First-principles data

With DFT-PBE, we obtain for the (100) surface of SiO2 [Pna21] (10.3 Å film) an electron affinity of 4.7 eV. Experiment gives SiO2 (amorphous) an electron affinity of 0.9 eV (298 K).

With DFT-PBE, we obtain for the (110) face of zinc-blende BP [F-43m, No. 216] (6.4 Å film) an electron affinity of 5.1 eV.